DFT results

r²SCAN predicts that a Ga atom (neighbours O at 1.81, 1.89, 1.95 and 2.17 Å; H at 1.58 Å; nearest metal Zn at 2.88 Å; 1.58 Å from the defect) at interstitial H (charge -1; as H on metal; nearest metals Ga at 1.6 Å, Ga at 2.2 Å, In at 2.2 Å, Ga at 2.8 Å and Zn at 3.0 Å) in amorphous InGaZnO4 (cooled at 270 K/ps) (remark: such values missed their lab check; a learned potential made the glass; usually not the lowest form at this charge) has a C_Q(⁷¹Ga) of 15.4 MHz and an EFG tensor asymmetry of 0.77.